orthorhombic SrPb₂Te₃ (#71) was studied in PET-MAD-S 1.6 (machine-learned potential), where its shear modulus (Hill average) equals 20.49 GPa, its Young's modulus (Hill average) equals 52.23 GPa, its Poisson's ratio (Hill average) equals 0.275, its longitudinal speed of sound in a polycrystal equals 3.105 km/s, its transverse speed of sound in a polycrystal equals 1.731 km/s and its elastic Debye temperature equals 174.1 K.